When Sc2HfCu4Ge4 (Immm, #71) is calculated with r2SCAN meta-GGA, the worst-axis ρ0λ is 36.0 ×10⁻¹⁶ Ω m².

When Sc4NiPd2Ag (R-3m, #166) is calculated with r2SCAN meta-GGA, the CIELAB lightness L* is 69, the CIELAB red-green coordinate a* is 6, the b* value is 14 and the chroma C* is 15.

We ran r2SCAN meta-GGA on La2IrPd3Ga4 (P-4m2, #115) and found that its ε2^inter(0.5 eV) is 78, its ε2^inter(0.75 eV) is 52, its ε2^inter(1 eV) is 43, its ε2^inter(1.25 eV) is 27, its ε2^inter(1.5 eV) is 19 and its ε2^inter(2 eV) is 16.

When PaPuO4 (R-3m, #166) is calculated with r2SCAN meta-GGA, the energy separation to the next valence band of the same spin is 0.00 eV.

We ran r²SCAN+U on Cs2KNpF6 (R-3m, #166) and found that its VBM offset between the two spin channels is 5.07 eV and its spin splitting between the conduction band edges is 0.10 eV.

When Cu5Ge2S7 (Cc, #9) is calculated with r2SCAN meta-GGA, the per-atom electron population of the occupied Cu(3d) states is 9.7, the occupied Cu 3d band centre relative to EF is -2.08 eV, the per-atom electron population of the occupied Ge(4s) states is 1.3, the occupied Ge 4s band centre relative to EF is -10.62 eV, the per-atom electron population of the occupied Ge(4p) states is 2.2 and the per-atom electron population of the occupied S(3p) states is 4.7.

We ran r2SCAN meta-GGA on Y2Ni4RhGe3 (P-4m2, #115) and found that its average partial charge on yttrium by Bader partitioning is 1.76 e, its average partial charge on nickel by Bader partitioning is -0.43 e, its average partial charge on rhodium by Bader partitioning is -0.66 e and its average partial charge on germanium by Bader partitioning is -0.38 e.

When LaAg(IO3)4 (Cc, #9) is calculated with r²SCAN+rVV10, the per-atom electron population of the occupied Ag(4d) states is 9.9, the normalized first moment of the occupied Ag 4d projected density of states about the VBM is -1.11 eV, the per-atom electron population of the occupied La(5d) states is 1.1, the normalized first moment of the occupied La 5d projected density of states about the VBM is -4.17 eV, the per-atom electron population of the occupied La(4f) states is 0.2 and the normalized first moment of the occupied La 4f projected density of states about the VBM is -2.99 eV.

When EuHfGe2O7 (C2, #5) is calculated with r2SCAN meta-GGA, the electric field gradient Vzz at Eu is 24.2 ×10²¹ V/m², the ηQ(Eu) is 0.91, the absolute value of eQV_zz/h at the europium nucleus is 528 MHz, the highest ν_NQR(Eu) is 142 MHz, the electric field gradient Vzz at Hf is -16.1 ×10²¹ V/m² and the ηQ(Hf) is 0.20.

We ran r²SCAN+rVV10 on Ba3BiO (Pm-3m, #221) and found that its calculated SOC-corrected band gap is 0.00 eV.

We ran r2SCAN meta-GGA on Hf2Zr7 (P-62m) and found that its Fermi-level density of states is 1.07 per eV per atom.

We ran r²SCAN+U shifted to the HSE06 gap on Cs2CrCl5·4H2O (C2/c, #15) and found that its static refractive index n(0) is 1.59, its high-frequency dielectric constant is 2.54, its index of refraction at 589 nm is 1.61, its static electronic birefringence is 0.096, its optical anisotropy Δn (589 nm) is 0.107 and its Abbe's number is 43.